formula & space group & functional & ⟨d⟩ from the Ti site to its 6 NNs [angstrom] \\
\hline
TiSSe & No. 10 & r2SCAN+D3(BJ) & 2.480 \\